Calculated properties

gaseous PH(CF3)⁻, singlet, anion of: hydrido(trifluoromethyl)phosphorus; ωB97X-D3(BJ); q_Hirshfeld(P) -0.53 e; q_Hirshfeld(H) -0.07 e; Hirshfeld charge on the CF₃ group -0.40 e
amorphous HfO2 with 6.7 OH per nm², F atom (bonded to C; one of 3 alike) of intact adsorbed CF3COOH, coverage 0.84 per nm²; r2SCAN on r2SCAN+rVV10 geometries (remark: one small patch, and a learned potential made the glass; at best metastable, as a reacted form is lower; a bond of the surface opens); ground-state q_Bader(F) -0.66 e; Bader charge on F in the core-hole state, including the charge of the hole 0.07 e; Bader electrons gained by the adsorbate upon core-hole creation (overestimates the charge transfer) 0.14
Al3 N4 Y1 (space group No. 8), carbon dopant on an aluminum site, ordered compound, not a random alloy, Wyckoff site 2a, 4 × N at d_avg = 1.96 Å; DD-RSH-CAM; C–N nearest-neighbour bond length for charge +1 1.35 angstrom; off-center displacement of C (charge state +1) 0.87 angstrom; C–N nearest-neighbour bond length for charge -1 1.36 angstrom; off-center displacement of C (charge state -1) 1.19 angstrom
interstitial O atom in the vicinity of the SiO₂/Si₃N₄ interface, distance to interface 1 = 0.5 Å, in a-Si₃N₄, CN(Si) = 2 at q = +1, CN(Si) = 2 at q = -2; TASK (remark: one site in one model; one charge is only metastable; the glass itself may hold the carrier; the same calculation in HSE06 missed its lab check); E(+1/0) − E_V, with E_V of amorphous Si₃N₄ -0.23 eV